Simulation summary

Task: estimate the PET-OMat-S (machine-learned potential) result for rhombohedral Re2 V2 W1 (R-3m).
Answer: shear modulus (VRH average) 127.9 GPa, Hill-averaged Young's modulus 332.7 GPa, elastic stiffness coefficient c11 440.4 GPa, elastic stiffness coefficient c12 190.3 GPa, elastic stiffness coefficient c13 197.3 GPa and elastic stiffness coefficient c33 445.8 GPa

Q: What does GAM give for NbTi4Mo5 (P4/mmm)?
A: The average volume per atom is 16.1 A^3/atom.

Task: estimate the HISS result for cubic Co2 Er1 Zr1 (Fm-3m) (+1.5% equibiaxial strain in (110)).
Answer: calculated VBM–CBM gap 0.00 eV

Task: estimate the r²SCAN+D3(BJ) result for monoclinic Al6 Cu1 Ru2 (C2/c) (under uniaxial strain of -1.5% in the [010] direction).
Answer: density of states within about 0.4 eV of the Fermi energy 0.437 states/eV per atom, strain energy 0.549 meV atom⁻¹ and uniaxial normal stress (compression negative) -0.201 GPa

Task: estimate the r²SCAN result for hexagonal Fe2 La1 Pb1 (P63/mmc) (remark: doubtful).
Answer: elastic stiffness coefficient c44 22.31 GPa, μ_orb of the most magnetic element 0.088 μ_B, Voigt-Reuss-Hill Poisson ratio ν_VRH 0.337, aggregate compressional wave velocity VP 3.430 km/s, transverse wave speed cT in a polycrystalline solid 1.703 km/s and Debye temperature from elastic constants 200.3 K

Q: What does SCAN give for MgZnS2 (P-4m2) (-0.75% biaxial strain in the (001) plane)?
A: The average volume per atom is 20.7 A^3/atom.

Task: estimate the PBEsol+DMFT result for tetragonal Fe1 Ni6 Pd1 (P4/mmm).
Answer: largest lasting magnetic moment of any d shell in the paramagnetic regime 2.574 μ_B and max. d-shell μ_inst 2.791 μ_B

Q: What does GGA-PBEsol give for hexagonal Ag1 Au1 Na2 Se2 (P-6m2)?
A: The incompressibility is 41 GPa.